Calculated properties

Crystal; Case; Theory; Remark; Result
fluorine-assisted abstraction BH3* + F* → BH2* + HF* on Ir(211) precovered with 12.8 F per nm²; 1.09 nm² cell; harmonic transition-state theory on rev-vdW-DF2; "this method missed its lab check on clean surfaces' barriers; a bond is so stretched that an adsorbate may be little more than its pieces; the layer rearranges into a higher form than its reference, and a lower one may exist; an adsorbed state may be short-lived"; log10(k_rev/s⁻¹) at 300 °C, per site at unit coverages -1.5
decomposition of SiH2Br* to SiH2* and Br* on the Sc/Si-terminated (010) surface of ScSi indexed with c < a < b; -; harmonic transition-state theory on RPBE//rev-vdW-DF2; no saddle was found on the path; log10(k_rev/s⁻¹) at 300 °C, per site at unit coverages 5.6
the reaction Co(tmeda)Cl2* + B* → Co(tmeda)Cl* + BCl* on Co(0001); tmeda: tetramethylethylenediamine; harmonic transition-state theory on rev-vdW-DF2; "this method missed its lab check on barriers; a pose with a barely broken bond is lower; the path may not begin at the reactant's pose; only an estimate, as no saddle converged; further bonds break past the saddle"; log10(k_rev/s⁻¹) at 300 °C, per site at unit coverages 1.5
reaction Al(CH3)3* → Al(CH3)2* + CH3* on Al-terminated Al3Ta(110) precovered with 3.6 N(CH3)2 per nm²; 1.4 nm² cell; harmonic transition-state theory on r2SCAN+rVV10//rev-vdW-DF2; "the same calculation in rev-vdW-DF2 missed its lab check on clean surfaces' barriers; the layer rearranges into a higher form than its reference, and a lower one may exist; the saddle has no imaginary mode on a rigid slab; the barrier may be too low, as DFT didn't follow the whole path; the saddle is mainly another motion than the bond's breaking"; log10(k_rev/s⁻¹) at 300 °C, per site at unit coverages 3.7
the reaction NH3* + I* → NH2* + HI* on Al/Cu-terminated η2-CuAl(001) (axes b < c < a); -; harmonic transition-state theory on rev-vdW-DF2; this method missed its lab check on barriers; log10(k_rev/s⁻¹) at 300 °C, per site at unit coverages 9.0
reaction Hf(CH3O)(MeCp)2(CH3)* → Hf(MeCp)2(CH3)* + CH3O* on Hf/N-terminated HfN(100); -; harmonic transition-state theory on RPBE//rev-vdW-DF2; -; "log10(k_rev/s⁻¹) at 300 °C, per site at unit coverages 2.8; reactive sticking coefficient at 300 °C (log10) -20.3"
reaction Ru(C2H5)Cp(CO)2* + H* → RuCp(CO)2* + C2H6* on Ru(10-15); -; harmonic transition-state theory on optB88-vdW//rev-vdW-DF2; "the same calculation in rev-vdW-DF2 missed its lab check on barriers; an adsorbate's ring lies on the surface, and has nearly left its metal; a much lower path may exist"; log10(k_rev/s⁻¹) at 300 °C, per site at unit coverages -19.6
surface reaction Al(CH3)2Cl(ads) → Al(CH3)2(ads) + Cl(ads) on Al/Ni-terminated NiAl(110) initially covered with CH3 at 7.5 per nm²; 0.94 nm² cell; harmonic transition-state theory on rev-vdW-DF2; "this method missed its lab check on clean surfaces' barriers; the layer rearranges into a higher form than its reference, and a lower one may exist; an adsorbed state may be short-lived; the layer has a lower arrangement that the search missed; the barrier may be far too high, as the path may not begin at the reactant's lowest pose"; log10(k_rev/s⁻¹) at 300 °C, per site at unit coverages 4.3
reaction Rh(EtCp)(cod)* + O* → Rh(cyclo[C(CHCH3)CHCHCHCH])(cod)* + OH* on Rh(111); cod: 1,5-cyclooctadiene; harmonic transition-state theory on RPBE//rev-vdW-DF2; "an adsorbate's ring lies on the surface, and has nearly left its metal; the barrier may be too low, as DFT didn't follow the whole path"; log10(k_rev/s⁻¹) at 300 °C, per site at unit coverages 2.1
SiH3N(CH3)2* → N(CH3)2* + SiH3* on Si-terminated NbSi2(10-12) with 13.7 preadsorbed Si atoms/nm²; 1.53 nm² cell; harmonic transition-state theory on r2SCAN+rVV10//rev-vdW-DF2; "the same calculation in rev-vdW-DF2 missed its lab check on clean surfaces' barriers; the surface itself rearranges; the layer rearranges into a higher form than its reference, and a lower one may exist; the layer has a lower arrangement that the search missed"; log10(k_rev/s⁻¹) at 300 °C, per site at unit coverages 0.6
cleavage of chlorine from surface-bound SiCl3OH, with SiCl2OH and Cl both staying adsorbed, on Mo5Si3(110) terminated by silicon; -; harmonic transition-state theory on RPBE//rev-vdW-DF2; -; "log10(k_rev/s⁻¹) at 300 °C, per site at unit coverages -2.9; reactive sticking coefficient at 300 °C (log10) -14.0"
reaction Ni(iPr-dad)* → Ni* + iPr-dad* on Al-terminated Ni2Al3(10-11); iPr-dad: 1,4-diisopropyl-1,4-diazabutadiene; harmonic transition-state theory on optB88-vdW//rev-vdW-DF2; "the same calculation in rev-vdW-DF2 missed its lab check on barriers; the surface itself rearranges; the barrier may be far too high, as the top wasn't joined to the reactant; no saddle, as the path falls straight to the products"; log10(k_rev/s⁻¹) at 300 °C, per site at unit coverages 7.6